First-principles data

1. SbTaSe4 (Cmmm): PBEsol density of states within about 0.2 eV of the Fermi energy 0.273 states/eV per atom
2. Li2Fe2PAs (P4mm), -0.75% uniaxial strain along [001]: PBE density of states within about 0.2 eV of the Fermi energy 0.564 states/eV per atom
3. TeSe5 (C2), C2 order with 17% unlike pairs: PBE+D3(BJ) calculated density 5.647 g/cm³, average distance from each atom to its closest neighbor 2.500 Å, lattice parameter a 14.19 Å, lattice parameter b 8.229 Å, c-axis length 5.263 Å, conventional unit-cell parameter β 90.35 °
4. rock-salt zinc monoxide (Fm-3m): PET-OMAD-S (machine-learned potential) relative energy E_rel (reference: P42/mnm structure) 79.60 meV/atom
5. iron monoselenide, 2D sheet, +1% biaxial strain in its plane: LDA (remark: doubtful) minimum optical phonon frequency ω_min at the Γ point (imaginary modes negative) 150.8 cm⁻¹
6. Na2AgScF6 (Fm-3m): PBE computed electronic band gap 1.94 eV
7. HfTaN2 (P-6m2): revPBE density of states within about 0.2 eV of the Fermi energy 0.332 states/eV per atom
8. MnNbGa2 (Pmn21): PBEsol (remark: not the ground state) magnetic moment per atom 0.45 μB per atom
9. ilmenite-type MnNiO3, +1.5% uniaxial strain along [1-100]: PBE (remark: not the ground state) lattice parameter a 5.010 Å, c-axis length 13.60 Å, calculated density 5.504 g/cm³, average distance from each atom to its closest neighbor 1.938 Å, d_min(Mn–first shell) 1.917 Å, maximum distance from Mn to its first-shell neighbors 1.956 Å [expt.: unstrained MnNiO3 (ilmenite, R-3): a = 4.905 Å (298 K)]
10. TaNbC2 (Imm2): PBEsol calculated density 10.92 g/cm³, average distance from each atom to its closest neighbor 2.255 Å
11. CsMgF3 (Pm-3m): PBE hole effective mass m_h* harmonically averaged over directions 1.426 m_e
12. In2GaN3 (I-4m2): GFN1-xTB (tight binding) mean atomic volume 15.6 Å^3/atom